NaLi₄Cu₃F₁₂ in #204 by r²SCAN -> interband contribution to ε_2 at 3 eV 0.22, interband contribution to ε_2 at 5 eV 2.4
Ra₄Pd in #10 by r²SCAN+rVV10 -> bare conduction-electron plasma energy E_p 1.88 eV, lowest bare plasma energy over all polarisations 1.81 eV, lowest plasmon energy 5.83 eV, Q_LSP (−ε′/ε″) at 633 nm 0.44, solar absorptivity of the opaque material 44 %, visible light transmittance of a 10 nm film 40 %